Simulation summary

## polar orthorhombic (Pca21) Hf0.5Zr0.5O2 with Ce on 6.25% of the cation sites, clamped to the polar phase's (111) plane at +2% biaxial strain, in its own lowest orientation, one quasi-random Hf15Zr15Ce2O64 cell
r2SCAN+rVV10 results
effective coordination number of Ce: 6.6
mean bond length of Ce: 2.274 Å
effective coordination number of Hf: 6.7
mean bond length of Hf: 2.146 Å
effective coordination number of Zr: 6.6
mean bond length of Zr: 2.155 Å